First-principles data

Ba3Tb2P4S16 (Pbcn) was studied in rev-vdW-DF2, where its formation energy equals -1.25 eV/atom. beta-brass (CuZn) (Pm-3m) was studied in BEEF-vdW, where its formation energy equals -0.09 eV/atom. When CuZn (Pm-3m) is measured, the formation enthalpy is -23 kJ/mol, or -0.12 eV/atom. HgCr2S4 (Fd-3m) was studied in r²SCAN+rVV10, corrected for spin-orbit coupling, where its formation energy equals -0.87 eV/atom. Within r²SCAN, corrected for spin-orbit coupling, NdTe2 (P4/nmm) is found to have a formation energy of -1.46 eV/atom. Li2GeO3 (Cmc2_1) was studied in DFT-PBEsol, where its formation energy equals -2.02 eV/atom. K2Sn2S5 (C2/c) was studied in DFT-PBEsol, where its formation energy equals -0.79 eV/atom. Within DFT-PBEsol, AsI3 (R-3) (remark: it relaxed far from the starting structure) is found to have a formation energy of -0.20 eV/atom. As measured, AsI3 (R-3) has a formation enthalpy of -57 kJ/mol (298 K). Within MS2, fluorite UO2 is found to have a formation energy of -3.24 eV/atom. Measurements on UO2 (Fm-3m) find a formation enthalpy of -259.2 kcal/mol, or -3.747 eV/atom (fcc cubic). LuCo3B2 (P6/mmm) was studied in B3LYP, where its formation energy equals -0.29 eV/atom. Hg2SO4 (P2/c) was studied in PET-OMat (a learned potential that was trained on PBE), at its own relaxed structure and not DFT's, where its formation energy equals -0.94 eV/atom. In experiments on it, the formation enthalpy is -743.09 kJ/mol, or -1.1002 eV/atom (298 K). BaHgSe2 (Pmc21) was studied in MS2, where its formation energy equals -1.26 eV/atom. Li2In2SiS6 (Cc) was studied in revPBE, where its formation energy equals -0.84 eV/atom. K2PdSe10 (Pbam) was studied in revPBE+D3, where its formation energy equals -0.35 eV/atom. Within BEEF-vdW, with its ensemble's spread, Pt2B (P6_3/mmc) is found to have a formation energy of -0.16 eV/atom. Within vdW-DF3-opt2, alpha-LiBO2 is found to have a formation energy of -2.52 eV/atom. Experimentally, it has a formation enthalpy of -246 kcal/mol, or -2.667 eV/atom (polycrystal, 298 K, solution calorimetry). Within RPBE, AlV4S8 (F-43m) is found to have a formation energy of -0.92 eV/atom.